Computed values

## B2SbAs (space group P3m1)
GW (G₀W₀@HSE06) results
calculated VBM–CBM gap: 1.18 eV

## tetragonal SrZrO3 (space group I4/mcm)
DD-r²SCANH results
calculated VBM–CBM gap: 6.03 eV